First-principles data

| formula | system | theory | remark | trap energy E_T − E_V for the 0/-1 transition, with respect to the GaN valence band [eV] |
|---|---|---|---|---|
| Si dangling bond (backed by three N) after O addition, near the interface of Si3N4 on the polar faces of GaN | Si3N4/GaN interface #2 (N-polar, (000-1)), 1.0 Å on the amorphous Si3N4 side | HISS | one site in one model; a metastable level in HSE06; a lower structure may be missing; the passivant also bonds to other atoms; the same calculation in HSE06 missed its lab check | 1.07 |